DFT results

We ran r2SCAN+rVV10 on a PtSr4BO3N(112) slab [P4/nmm] and found that its electron work function is 2.1 eV.